* a single Sn adatom on bare InAs(110): r²SCAN+rVV10 (remark: the adatom is metastable, as it's lower once it enters or rearranges the surface) closest As separation at the energetically most favourable adsorption site 2.91 Å, vertical adatom height in the most favourable adsorption site, referenced to the clean surface's outermost atom 0.87 Å, Bader charge at the preferred adsorption site 0.30 e, magnitude of the Hirshfeld atomic spin population N↑ − N↓ of the adatom at the minimum-energy site 0.00 μ_B